DFT results

crystal  space group  theory  remark  cell volume per atom [Å³/atom]
CrMoB2  Amm2  PET-OMat-S (machine-learned potential)  -  9.4
ZrCo<sub>2</sub>Al  Pm-3m, no. 221  r2SCAN  -  14.0
Sc<sub>3</sub>Ru<sub>2</sub>Ga  P4/mmm, no. 123  TM  -  17.0
Sc2Al3Si2  C2/m  r2SCAN  -  16.9
CoCuAl<sub>2</sub>  Cmme, no. 67  r2SCAN  -  12.1
ScHfAg  Pnma  r2SCAN+D3(BJ)-ATM  -  20.6
Rh<sub>3</sub>Mg<sub>2</sub>In  P4/mmm, no. 123  r2SCAN  -  15.3
Au<sub>6</sub>Sn<sub>2</sub>Bi  C2/c, no. 15  PBEsol  -  21.4
Fe<sub>3</sub>Co<sub>5</sub>Pt  Imm2, no. 44  PBEsol  -  11.3
Ti<sub>3</sub>Co<sub>8</sub>Al  Pmmm, no. 47  r2SCAN  doubtful: it relaxed to a cell whose proportions differ from the given one's by over 8%  11.8
RbLiH<sub>2</sub>Br<sub>2</sub>Cl<sub>2</sub>  C2, no. 5  PBEsol+D3  -  23.5
Fe<sub>8</sub>Al<sub>2</sub>Si  C2/m, no. 12  PET-OMat-S (machine-learned potential)  -  11.6
La<sub>3</sub>BiIn<sub>4</sub>O<sub>12</sub>  Pm, no. 6  PBEsol  -  13.9
Hf<sub>4</sub>Ta<sub>3</sub>MoGe<sub>4</sub>  Pm, no. 6  r2SCAN  -  17.8
V<sub>2</sub>MoSi<sub>2</sub>  P4/mbm, no. 127  HISS  -  13.0
LaZnIn  C2/m, no. 12  MACE-MPA-0 (machine-learned potential)  -  25.6